Calculated properties

Task: estimate the r2SCAN meta-GGA result for ruthenium-99 Mössbauer spectra of Al2RuSc (P2_1/m, no. 11).
Answer: isomer shift against Ru metal (Ru) -0.17 mm/s, quadrupole coupling (Ru) -0.45 mm/s, field gradient Vzz (Ru) -5.78 ×10²¹ V/m² and field gradient's asymmetry (Ru) 0.39

Q: What does r2SCAN meta-GGA give for ZnNa3K3F8 (R-3m, no. 166)?
A: The r2SCAN gap without the coupling is 5.58 eV.

Q: What does r2SCAN meta-GGA give for Sc3AsSe2 (Immm, no. 71)?
A: The absorption of a small sphere in water (400 to 700 nm) is 13 μm²/μm³ and the absorption of a small sphere in water (700 to 1350 nm) is 23 μm²/μm³.

Q: What does r2SCAN meta-GGA give for Li2BrCl (P3m1, no. 156)?
A: The mean electron mass is 0.48 electron masses.

Task: estimate the r2SCAN meta-GGA result for Nb7B6C3 (Cmmm).
Answer: elastic constant (C11) 587 GPa, elastic constant (C12) 134 GPa, elastic constant (C13) 177 GPa, elastic constant (C22) 600 GPa, elastic constant (C23) 162 GPa and elastic constant (C33) 530 GPa

Q: What does r2SCAN meta-GGA give for Ni3Te2Se4 (C2/m, no. 12) (remark: metallic, and in good metals electrons carry most of the heat)?
A: The bulk over shear modulus is 1.76, the longitudinal sound speed is 4.27 km/s, the transverse sound speed is 2.43 km/s, the mean sound speed is 2.70 km/s, the Debye temperature is 298 K and the minimum lattice thermal conductivity is 0.70 W/(m K).

Q: What does r2SCAN meta-GGA give for Al2GaCu5 (I4/mmm, no. 139)?
A: The volume is 12 Å³ per atom.

Q: What does r²SCAN+rVV10 give for C12H14CoN4O6 (P-1, no. 2)?
A: The elastic constant (C24) is 2.5 GPa, the elastic constant (C25) is -4.0 GPa, the elastic constant (C26) is -3.8 GPa, the elastic constant (C34) is -0.8 GPa, the elastic constant (C35) is -14.1 GPa and the elastic constant (C36) is -5.5 GPa.

Q: What does r2SCAN meta-GGA give for Au9Ag2Sb (P4/mmm, no. 123)?
A: The unscreened plasma energy of free electrons is 5.81 eV, the least unscreened plasma energy over polarisations is 5.59 eV, the plasmonic quality −ε1/ε2 at 633 nm is 1.4, the sunlight absorbed by an opaque piece is 25 %, the daylight through a 10 nm film is 35 % and the width of hyperbolic range is 0.00 eV.

Task: estimate the r²SCAN+rVV10 result for NpNaCl4 (Imma, no. 74).
Answer: sizes of spin moments (with spin-orbit coupling, Np) 3.53 μB

Q: What does r2SCAN meta-GGA give for AlMoB MAB phase?
A: The elastic constant (C44) is 205 GPa, the elastic constant (C55) is 173 GPa and the elastic constant (C66) is 183 GPa.

Task: estimate the r2SCAN meta-GGA result for CmMnAsO (P4/nmm, no. 129).
Answer: sizes of spin moments (with spin-orbit coupling, Cm) 6.17 μB and sizes of spin moments (with spin-orbit coupling, Mn) 3.82 μB

Task: estimate the r²SCAN+rVV10 result for Bi2IrBa6 (P2_1/c, no. 14).
Answer: energy of formation -0.7 eV per atom

Task: estimate the r2SCAN meta-GGA result for PtNiHf (P4/nmm, no. 129).
Answer: nearest neighbours (Ni–Pt) 2.56 Å and nearest neighbours (Hf–Pt) 2.69 Å

Task: estimate the r2SCAN meta-GGA result for FeRh5Ir2 (I4/mmm).
Answer: sizes of spin moments (with spin-orbit coupling, Fe) 3.39 μB

Task: estimate the HSE06 hybrid DFT result for RbZnScSe3 (Cmcm).
Answer: calculated band gap 2.6 eV

Q: What does r2SCAN meta-GGA give for Mg12Ag6Al (R-3)?
A: The unscreened plasma energy of free electrons is 5.81 eV, the least unscreened plasma energy over polarisations is 5.68 eV, the lowest plasmon is 10.06 eV, the plasmonic quality −ε1/ε2 at 633 nm is 1.7, the sunlight absorbed by an opaque piece is 16 % and the daylight through a 10 nm film is 22 %.

Q: What does r2SCAN meta-GGA give for GaLa4Si3 (Pmm2, no. 25)?
A: The electrons per atom (filled shells, La 5d) is 2.2, the band centre from the Fermi level (filled shells, La 5d) is -1.79 eV, the electrons per atom (filled shells, La 4f) is 0.1, the band centre from the Fermi level (filled shells, La 4f) is -1.51 eV, the electrons per atom (filled shells, Ga 4s) is 1.1 and the band centre from the Fermi level (filled shells, Ga 4s) is -6.13 eV.

Task: estimate the r2SCAN meta-GGA result for Mn2Au5 (C2/m).
Answer: net moment 0.0 μB per atom

Q: What does r2SCAN meta-GGA give for CuAmF6 (Fm-3m)?
A: The calculated band gap is 0.4 eV.

Task: estimate the HSE06 hybrid DFT result for ThEuGe2O7 (C2, no. 5).
Answer: calculated least direct gap 1.58 eV

Task: estimate the r2SCAN meta-GGA result for SnAlV6 (Pm-3, no. 200).
Answer: elastic constant (C11) 226 GPa, elastic constant (C12) 68.1 GPa and elastic constant (C44) 60.3 GPa

Q: What does r²SCAN+rVV10 give for GaAuTe2 (P1, no. 1)?
A: The electron mass within layers is 0.40 m_e, the electron density of states mass is 0.43 m_e, the effective density of conduction states at 300 K is 7e+18 per cm³, the distance to the next conduction band is 1.03 eV, the hole mass is 0.50 m_e and the hole mass within layers is 0.51 m_e.

Q: What does r2SCAN meta-GGA give for δ-Ni2Si?
A: The interband ε2 (0.5 eV) is 31, the interband ε2 (0.75 eV) is 34, the interband ε2 (1 eV) is 38, the interband ε2 (1.25 eV) is 26, the interband ε2 (1.5 eV) is 20 and the interband ε2 (2 eV) is 17.